DFT results

Task: estimate the GGA-PBEsol result for TaW (#65).
Answer: D(E) averaged from about 0.2 eV below to about 0.2 eV above EF 0.716 states/eV per atom and ⟨vF⟩ 6.618 10⁵ m/s

Task: estimate the GGA-PBEsol result for the (0001) surface of Li3Ga2 (R-3m) (9.2 Å film).
Answer: D(E) averaged from about 0.2 eV below to about 0.2 eV above EF 0.444 states/eV per atom

Task: estimate the GGA-PBEsol result for the (110) facet of ordered Hf0.5Ti0.5GeSi (#22) (6.5 Å slab).
Answer: D(E) averaged from about 0.2 eV below to about 0.2 eV above EF 0.476 states/eV per atom

Q: What does r²SCAN give for FeCo5 (#187)?
A: The D(E) averaged from about 0.2 eV below to about 0.2 eV above EF is 0.820 states/eV per atom, the spin polarization around the Fermi energy is -69.81 % and the maximum site-projected spin moment is 2.753 Bohr magnetons.

Q: What does r²SCAN give for Zr2Zn (#139)?
A: The D(E) averaged from about 0.2 eV below to about 0.2 eV above EF is 0.918 states/eV per atom and the ⟨vF⟩ is 3.381 10⁵ m/s.

Task: estimate the DFT-LDA result for the (110) facet of rock-salt titanium nitride (6.0 Å slab).
Answer: D(E) averaged from about 0.2 eV below to about 0.2 eV above EF 0.506 states/eV per atom

Task: estimate the DFT-LDA result for the (110) facet of body-centered cubic niobium (11.5 Å slab).
Answer: D(E) averaged from about 0.2 eV below to about 0.2 eV above EF 1.319 states/eV per atom

Task: estimate the GGA-PBE result for ε-tricopper antimonide.
Answer: D(E) averaged from about 0.2 eV below to about 0.2 eV above EF 0.321 states/eV per atom

Q: What does GGA-PBEsol give for Heusler LiAg2Sn (#225)?
A: The D(E) averaged from about 0.2 eV below to about 0.2 eV above EF is 0.228 states/eV per atom and the ⟨vF⟩ is 12.15 10⁵ m/s.

Task: estimate the GGA-PBE result for cupric oxide (#131).
Answer: D(E) averaged from about 0.2 eV below to about 0.2 eV above EF 0.565 states/eV per atom and ⟨vF⟩ 2.908 10⁵ m/s

Q: What does GGA-PBE give for the (010) surface of AuCuSn8 (C222) (18.3 Å film) (remark: doubtful)?
A: The D(E) averaged from about 0.2 eV below to about 0.2 eV above EF is 0.504 states/eV per atom.

Q: What does GGA-PBE give for Hf3CN2 (#71)?
A: The D(E) averaged from about 0.2 eV below to about 0.2 eV above EF is 0.260 states/eV per atom.

Q: What does r²SCAN give for MgAu2PbSn2 (#160)?
A: The D(E) averaged from about 0.2 eV below to about 0.2 eV above EF is 0.403 states/eV per atom.

Task: estimate the GGA-PBE result for the (100) facet of CaMnBi2 (#129) (4.5 Å slab) (remark: not the ground state).
Answer: D(E) averaged from about 0.2 eV below to about 0.2 eV above EF 0.466 states/eV per atom and maximum site-projected spin moment 3.939 Bohr magnetons

Q: What does r2SCAN+SOC give for the (110) surface of rock-salt HfN (Fm-3m) (12.7 Å film)?
A: The D(E) averaged from about 0.2 eV below to about 0.2 eV above EF is 0.423 states/eV per atom.

Task: estimate the GGA-PBEsol result for the (11-20) facet of zeta-Nb4C3 (7.8 Å slab).
Answer: D(E) averaged from about 0.2 eV below to about 0.2 eV above EF 0.620 states/eV per atom